DFT results

HSE06 on r2SCAN geometries gives an O atom (bonded to 1 In, 1 Ga and 1 Zn; 3.17 Å from the defect) at an O vacancy (charge 0; the missing O was bonded to 1 In, 1 Ga and 1 Zn; nearest metals Zn at 1.6 Å, Ga at 1.9 Å, In at 1.9 Å, Ga at 2.6 Å and Ga at 3.0 Å) in InGaZnO4 in the amorphous phase (remark: such values missed their lab check; a learned potential made the glass) a ¹⁷O quadrupolar coupling constant C_Q of 5.36 MHz.